compound; space group; theory; remark; result
RbHo(SeO4)2; P-3; HSE; 4f levels left out; computed smallest direct gap 6.16 eV
tetragonal terbium pyrogermanate; -; HSE; 4f levels left out; computed smallest direct gap 5.75 eV
C₂₀H₂₂Mo₂N₂O₈; P1̄; HSE; -; "computed smallest direct gap 1.24 eV; computed E_gap with SO coupling 1.22 eV"
C₅H₂N₄; Pca2₁; HSE; -; "computed smallest direct gap 3.41 eV; computed E_gap with SO coupling 3.41 eV"
potassium trithiostannate; P1̄; HSE; -; "computed smallest direct gap 3.38 eV; computed E_gap with SO coupling 3.38 eV; computed lowest direct energy gap with spin–orbit effects 3.38 eV"
NH4NaSO4·2H2O; P212121; HSE; -; "computed smallest direct gap 7.07 eV; computed E_gap with SO coupling 7.03 eV"
cesium uranyl nitrate; R3̄c; HSE; -; "computed smallest direct gap 4.95 eV; computed E_gap with SO coupling 4.66 eV; computed lowest direct energy gap with spin–orbit effects 4.66 eV"
WO(P₂O₇); C2/m; GW (G₀W₀@r2SCAN); -; "computed smallest direct gap 4.79 eV; quasiparticle weight at the valence band maximum 0.77; Z(CBM) 0.80; computed E_gap with SO coupling 4.76 eV; computed lowest direct energy gap with spin–orbit effects 4.78 eV"